First-principles data

| Crystal | Symmetry | Method | Elongation of the Wulff shape | Flatness of the Wulff construction | Area fraction of the dominant facet family in the Wulff shape [%] | ⟨γ⟩_Wulff [J m⁻²] | E_form (5 nm NP) [eV atom⁻¹] | Particle sphericity from the Wulff construction |
|---|---|---|---|---|---|---|---|---|
| scandium titanium nitride ScTi₂N₃ | Immm, no. 71 | DFT-r2SCAN | 1 | 1 | 67 | 1.446 | -1.872 | 0.81 |